First-principles data

Q: What does GAM give for ScCsSe2O8 (P-3m1)?
A: The calculated smallest direct gap is 3.578 eV.

Q: What does HSE06 give for sodium hydrogen selenide (NaHSe) (P21/m) ([001]–[010] shear strain: +1.5%)?
A: The calculated smallest direct gap is 3.491 eV, the hole effective mass (harmonic mean over directions) is 0.720 mₑ, the E_strain is 0.080 meV per atom and the σ_shear is 0.088 GPa.